DFT results

| Compound | Symmetry | System | Method | Remark | Average electron effective mass [mₑ] |
|---|---|---|---|---|---|
| CdHg2Zn2S5 | Imm2 | ε_biax = -0.75% in the (010) plane | DFT-r2SCAN | - | 0.12 |
| Ga6P5As | P-4m2 | - | revPBE | doubtful | 0.31 |
| AgMg2GaSe4 | Pmn21 | - | DFT-PBEsol | - | 0.14 |
| AlBN2 | P3m1 | at 4 GPa | PBEsol+D3(BJ) | - | 0.47 |
| sodium bismuth disulfide | R-3m | (0001)-plane biaxial strain: +1.6%, cell clamped out of plane | DFT-PBE | - | 0.25 |
| TiSO5 | Pnma | ε_biax = -0.8% in the (001) plane | DFT-r2SCAN | doubtful | 1.11 |
| CsLiZnF4 | P4/mmm | at 8 GPa | DFT-PBEsol | - | 0.53 |
| Mo2S3Se | P3m1 | (0001)-plane biaxial strain: +3%, cell clamped out of plane | LAK | - | 0.59 |
| PbTi2SiO8 | P3m1 | - | DFT-r2SCAN | - | 0.80 |
| Li2TaNbO6 | Amm2 | - | DFT-PBE | doubtful | 2.68 |
| NaBiF2Cl2 | P4mm | - | revTPSS | - | 0.39 |
| MoSSe | Cm | - | PBE+D3(BJ) | doubtful | 0.56 |
| In2GaAlO6 | P-6m2 | (0001)-plane biaxial strain: -2.25%, cell clamped out of plane | DFT-r2SCAN | - | 0.28 |
| ZrTiO4 | Cm | +1.6% uniaxial strain along [010], other dimensions held | DFT (LDA) | doubtful | 4.15 |
| In2GaAl2P5 | Cm | - | DFT-PBEsol | doubtful | 0.34 |
| CuBiPCl | P3m1 | - | PBE+D3(BJ) | - | 0.28 |